Simulation summary

* PdNiGe2 (P4mm): PBE (remark: doubtful: it includes the strain energy of another functional's geometry) formation energy -0.3 eV per atom
* Hg5SSe2Te2 (Imm2, no. 44): LDA volume 30 Å³ per atom